Simulation summary

Cs2AgAuI3Cl3 (Fmm2) by DFT-LDA (remark: doubtful: it includes the strain energy of another functional's geometry) -> ΔH_mix relative to Cs2Au2I3Cl3 (Fmm2) and Cs2Ag2I3Cl3 (Fmm2) 9.468 meV atom⁻¹